First-principles data

Compound	Space group	Case	Method	Remark	Result	lab value
gold monoselenide (AuSe)	-	thin film exposing the (010) face, slab thickness of about 8 Å	PBEsol	-	work function 5.0 eV	-
B1 lithium chloride	-	(110) facet, film thickness 5.4 Å	WC	-	computed smallest direct gap 4.774 eV	bulk LiCl (rock salt, Fm-3m): band gap 9.4 eV (mostly low-temperature values)
alpha-SnO	P4/nmm	sheet, 2 layers	vdW-DF-cx	-	electron affinity 3.4 eV	SnO (P4/nmm): electron affinity 3.8 eV (printed film about 4 nm thick, UPS)
PtAsF	P3m1	2D slab, thickness of 2 layers	rev-vdW-DF2	doubtful	electron affinity 4.4 eV	-
Mg2CdZnTeSO2	Pm	-	BLYP	doubtful: it includes the strain energy of another functional's geometry	energy of mixing from Mg2CdZnS2O2 and Mg2CdZnTe2O2 in the Pm structure 35.97 meV/atom	-
tetragonal zirconia	-	(100) facet, film thickness 7.2 Å	PBE	-	ionization potential 6.0 eV	-
Si$_{4}$GeC$_{3}$	P$\bar{4}$3m	neutral C interstitial, pure-element reservoirs, 32-atom supercell	PBE	-	defect formation energy 1.0 eV	-
In$_{3}$NPAs	Imm2	(100) facet, film thickness 4.0 Å	PBE	-	electron affinity 4.1 eV	-
NiPtCd$_{2}$Al$_{8}$	P2/m	neutral Al vacancy defect (next to 3 Cd and 1 Pt), simulation box of 24 atoms	LDA	-	density of states within about 0.4 eV of the Fermi level 0.371 states/eV per atom	-
Ni$_{4}$Pt$_{2}$Si$_{3}$	Amm2	-	PBE	-	energy of formation -0.6 eV per atom	-
NbWS$_{2}$Se$_{2}$	P$\bar{6}$m2	N on the Se site, with 25% nitrogen	PBE+D3(BJ)	-	density of states within about 0.4 eV of the Fermi level 0.255 states/eV per atom	-
SrHg	Pm$\bar{3}$m	Ag on the Hg site, 1 out of 16	PET-OMAD-S (machine-learned potential)	-	substitution energy 0.8 eV	-
NbMo$_{2}$S$_{6}$	Cm	-	PBE+D3(BJ)	-	lattice constant a 5.559 Å; lattice constant b 9.631 Å; lattice constant c 6.119 Å; density 5.074 g/cm³; mean distance to the nearest neighbour 2.407 Å; mean distance from Nb to its 6 nearest neighbours 2.443 Å	-
SrAg$_{2}$	-	thin film exposing the (110) face, slab thickness of about 8 Å	r2SCAN	-	density of states within about 0.2 eV of the Fermi level 0.479 states/eV per atom	-
La$_{3}$Al$_{11}$	C2/m	-	r2SCAN	-	lattice constant a 13.85 Å; lattice constant b 10.09 Å; lattice constant c 4.423 Å	-
SnPtSSe3	-	sheet	HSE03	doubtful	electron affinity 4.7 eV	-
orthorhombic TiNiSi	Pnma	(010) surface, 3.6 Å film	r2SCAN	-	density of states within about 0.2 eV of the Fermi level 0.742 states/eV per atom	-
B3 aluminum phosphide	-	(110) facet, film thickness 15.5 Å	PBEsol	-	ionization potential 5.7 eV	-
IrAgSi$_{2}$	Pmn2$_{1}$	(100) facet, film thickness 3.6 Å	PBEsol	-	density of states within about 0.2 eV of the Fermi level 0.354 states/eV per atom	-
PbSi$_{2}$	P$\bar{6}$m2	-	PET-OMat-S (machine-learned potential)	-	volume 27 Å³ per atom	-
SnGe	P6$_{3}$/mmc	(10$\bar{1}$0) facet, film thickness 17.8 Å	r2SCAN	doubtful: it includes the strain energy of another functional's geometry	surface energy 0.4 J/m²	-
HfZrN	Cmmm	(010) facet, film thickness 11.5 Å	PBE	-	work function 3.3 eV	-
SnGe$_{2}$	P$\bar{3}$m1	(11$\bar{2}$0) facet, 4.3 Å film with H-terminated surfaces	LDA	-	ionization potential 4.8 eV	-
Nb$_{2}$CN	Imm2	(100) facet, film thickness 4.5 Å	PBEsol	-	work function 4.0 eV	-